Calculated properties

crystal, space group, system, functional, result
NiCo3, P-6m2, "iron dopant on a cobalt site (FeCo) (next to 9 Co and 3 Ni), 3.7% Fe doping", DFT (PBEsol), cell parameter a 2.455 Å; cell parameter along the c axis 7.960 Å; average distance from the dopant site to its 12 nearest neighbors 2.459 Å; relative change in mean atomic volume 0.301 %
Ag3RbTe2, P-1, "cobalt dopant on a silver site (CoAg) (next to 7 Ag and 3 Te), site fraction 1/18", r2SCAN meta-GGA, cell parameter a 4.572 Å; b-axis length 9.131 Å; cell parameter along the c axis 9.271 Å; relative change in mean atomic volume -0.699 %
Al5B2N7, R3m, "Si substituting for B (site 2 of 2), 25% Si", r2SCAN meta-GGA, cell parameter a 2.994 Å; cell parameter along the c axis 50.99 Å; mean distance between the dopant and the closest atom 1.757 Å; relative change in mean atomic volume 2.945 %
NbSeO5, P1, "Ta substituting for Nb (6-fold site), 1 in 4", r2SCAN meta-GGA, cell parameter a 5.212 Å; b-axis length 5.718 Å; cell parameter along the c axis 7.394 Å; average distance from the dopant site to its 6 nearest neighbors 1.984 Å; relative change in mean atomic volume -0.134 %